Simulation summary

With AM05+U, we obtain for SmFe2C2 [I4/mmm] a N(E) within ~0.2 eV of EF of 0.715 states/eV per atom, a spin polarization ratio near the Fermi energy of 19.86 % and a largest local magnetic moment (spin contribution) of 5.151 Bohr magnetons.